DFT results

Formula & System & Theory & Remark & Result \\
\hline
a-InGaZnO$_{4}$ & O atom (bonded to 1 In, 1 Ga and 1 Zn; 3.12 Å from the defect) at an O vacancy holding one H (charge +1; as H on metal; the missing O was bonded to 3 In and 1 Zn; nearest metals Zn at 2.1 Å, In at 2.1 Å, In at 2.6 Å, In at 2.8 Å and Ga at 3.0 Å) & r2SCAN meta-GGA & such values missed their lab check; a learned potential made the glass; the structure isn't a minimum in HSE06 & C_Q(¹⁷O) 4.95 MHz; EFG asymmetry parameter η 0.38 \\
a-In-Ga-O (cation ratio In:Ga = 1:5) & O atom (bonded to 3 In and 1 Ga at 1.84 to 2.55 Å), defect-free, quenched sample 2 & LAK on r2SCAN geometries & such values missed their lab check; a learned potential made the glass & C_Q(¹⁷O) 2.27 MHz \\
a-In-Ga-O (cation ratio In:Ga = 1:1) & O atom (bonded to 1 In and 2 Ga; 3.25 Å from the defect) at interstitial H (charge +1; as a hydroxyl; nearest metals Ga at 2.5 Å, Ga at 2.7 Å, In at 2.7 Å, In at 2.7 Å and Ga at 2.8 Å) & r2SCAN meta-GGA & such values missed their lab check; a learned potential made the glass & C_Q(¹⁷O) 6.02 MHz; EFG asymmetry parameter η 0.52 \\
amorphous InGaZnO_x (In/Ga/Zn molar ratio 3/1/2) & O atom (bonded to 3 In and 1 Ga at 1.88 to 2.28 Å), defect-free, quenched sample 4 & LAK on r2SCAN geometries & such values missed their lab check; a learned potential made the glass & C_Q(¹⁷O) 3.43 MHz \\